{"compound": "Ta4NiAl(201)", "space_group": "P4/mcc", "system": "without spin polarization", "method": "r2SCAN", "electron work function [eV]": 4.1}
{"compound": "La4Cu2O(112)", "space_group": "I4/mmm", "method": "r2SCAN", "electron work function [eV]": 3.1}
{"compound": "Zr3Te2(001)", "space_group": "I4/mmm", "method": "r2SCAN+rVV10", "electron work function [eV]": 4.2}
{"compound": "ScIn(110)", "space_group": "P4/mmm", "method": "r2SCAN", "electron work function [eV]": 3.8}
{"compound": "HfTi2N2(105)", "space_group": "Immm", "method": "r2SCAN", "electron work function [eV]": 3.1}
{"compound": "Sc3TiNi4(111)", "space_group": "P4/mmm", "system": "without spin polarization", "method": "r2SCAN", "electron work function [eV]": 3.5}
{"compound": "Ge2Te3(0001)", "space_group": "P-31m", "method": "r2SCAN", "electron work function [eV]": 5.1}
{"compound": "9R Li", "space_group": "R-3m", "system": "(01-15) surface", "method": "r2SCAN", "electron work function [eV]": 3.1, "experiment": "Li (phase not stated): work function = 2.9 eV (polycrystal, flagged as not well substantiated, field emission)"}
{"compound": "BaIrIn4(101)", "space_group": "Pmma", "method": "r2SCAN", "electron work function [eV]": 3.3}
{"compound": "ScPtGe(100)", "space_group": "Pnma", "method": "r2SCAN", "electron work function [eV]": 2.9}
{"compound": "Sr5Hg2", "space_group": "C2/c", "system": "(11-1) surface", "method": "r2SCAN", "electron work function [eV]": 2.6}
{"compound": "Ti4Cd3(114)", "space_group": "I4/mmm", "method": "PBEsol", "electron work function [eV]": 3.9}
{"compound": "Nb4W2Mo3(10-12)", "space_group": "P-3m1", "method": "r2SCAN", "electron work function [eV]": 3.9}
{"compound": "Hf4ON(21-1)", "space_group": "P21/c", "method": "r2SCAN", "electron work function [eV]": 3.2}
{"compound": "ScNi2Ge(10-12)", "space_group": "P63/mmc", "system": "without spin polarization", "method": "r2SCAN", "electron work function [eV]": 3.9}
{"compound": "Cs2AgZn2(0001)", "space_group": "R-3m", "method": "r2SCAN", "electron work function [eV]": 2.3}